First-principles data

We ran DD-PBE0 on HSE06 geometries on the Mn_i-B_Si complex in diamond cubic Si (space group #227) (charge +1, spin 5/2, about C3v symmetry, nucleus: Si with 4 Si at 2.36 to 2.42 Å and 1 Mn at 2.82 Å, 2.82 Å from the atom with the most spin, mean of 3 alike) (remark: the isotropic part lacks core polarization) and found that its isotropic ²⁹Si hyperfine coupling a is -4.76 MHz and its axial ²⁹Si hyperfine coupling b (A∥ = a + 2b) is -1.04 MHz.